Formula, Symmetry, Case, Theory, Remark, Result
Ga2SiTe, I-42d, C on Ga's site, the study of a defect in HSE06 (with r²SCAN's lattice and size correction), -, HSE06 donor ionization energy 1.32 eV; HSE06 defect acceptor level above the VBM 0.80 eV; HSE06 energy separation between the deepest defect level and the nearest band edge 0.66 eV
Ge8Se7S, P-1, Bi on Ge's site, the study of a defect in HSE06 (with r²SCAN+rVV10's lattice and size correction), -, HSE06 donor ionization energy 0.18 eV
monoclinic tungsten trioxide (WO3), "P21/c, No. 14", Li interstitial, the study of a defect in HSE06 (with r²SCAN's lattice and size correction), -, HSE06 donor ionization energy 0.29 eV; HSE06 energy separation between the deepest defect level and the nearest band edge 0.29 eV
CdBeSe2, Pna21, Al on Be's site, a hydrogen-like model (on r²SCAN's band mass), a hydrogen-like estimate, HSE06 donor ionization energy 0.03 eV; HSE06 energy separation between the deepest defect level and the nearest band edge 0.03 eV
cubic Ga7AlP8, "F-43m, No. 216", substitutional W impurity at the Ga site, the study of a defect in HSE06 (with r²SCAN's lattice and size correction), -, HSE06 donor ionization energy 1.18 eV; HSE06 defect acceptor level above the VBM 1.59 eV; HSE06 energy separation between the deepest defect level and the nearest band edge 1.09 eV
alpha-Y2Si2O7, P-1, Zr on Y's site, the study of a defect in HSE06 (with r²SCAN's lattice and size correction), -, HSE06 donor ionization energy 1.97 eV; HSE06 defect acceptor level above the VBM 5.53 eV; HSE06 energy separation between the deepest defect level and the nearest band edge 1.97 eV
hexagonal LiBaSb, "P63/mmc, No. 194", vacancy on the Sb sublattice, a hydrogen-like model (on r²SCAN+rVV10's band mass), a hydrogen-like estimate, HSE06 donor ionization energy 0.01 eV
rhombohedral Ba3W2O9, "R-3c, No. 167", substitutional Br impurity at the O site, the study of a defect in HSE06 (with r²SCAN's lattice and size correction), -, HSE06 donor ionization energy 1.57 eV; HSE06 defect acceptor level above the VBM 3.96 eV; HSE06 energy separation between the deepest defect level and the nearest band edge 1.57 eV
monoclinic Mg3TeSe2, "Cc, No. 9", substitutional Cr impurity at the Mg site, the study of a defect in HSE06 (with r²SCAN+rVV10's lattice and size correction), -, HSE06 donor ionization energy 2.51 eV; HSE06 defect acceptor level above the VBM 2.38 eV; HSE06 energy separation between the deepest defect level and the nearest band edge 0.86 eV
rhombohedral In6WO12, "R-3, No. 148", N interstitial, the study of a defect in HSE06 (with r²SCAN's lattice and size correction), -, HSE06 donor ionization energy 1.37 eV; HSE06 defect acceptor level above the VBM 2.46 eV; HSE06 energy separation between the deepest defect level and the nearest band edge 1.53 eV
cubic Ga3AlP4, "P-43m, No. 215", substitutional Si impurity at the Ga site, a hydrogen-like model (on r²SCAN's band mass), a hydrogen-like estimate, HSE06 donor ionization energy 0.04 eV; HSE06 energy separation between the deepest defect level and the nearest band edge 0.04 eV
monoclinic CuHg2InSe4, "Cm, No. 8", Cu self-interstitial, a hydrogen-like model (on r²SCAN+rVV10's band mass), a hydrogen-like estimate, HSE06 donor ionization energy 0.01 eV; HSE06 energy separation between the deepest defect level and the nearest band edge 0.01 eV